[r2SCAN, for one domain at 0 K] NbZr2GaO8 (space group I-42m): abs(d33) = 0.0 pC/N
[r2SCAN meta-GGA] ZrBa6O8 (space group Fm-3m): calculated energy band gap = 3.0 eV